DFT results

When Zr replacing Y in YScAl$_2$N$_4$ [R3m] (1 out of 4) is calculated with BLYP, the calculated widest gap near the Fermi level is 0.257 eV and the calculated gap between filled and empty levels is 0.000 eV.